Computed values

the Ag3Cd3In (112) surface [I4mm] was studied in r2SCAN meta-GGA, where its surface energy equals 0.66 J/m2.